| compound | symmetry | theory | mean atomic volume [A^3/atom] |
|---|---|---|---|
| Y4Sb3P | Cmmm | r²SCAN+rVV10 | 27.8 |
| trigonal KTlPuCl6 | P-31c | r²SCAN+rVV10 | 33.0 |
| MgFeIr2 | Fm-3m | r2SCAN | 13.9 |
| rhombohedral BaLaMg17 | R3m | r2SCAN | 25.6 |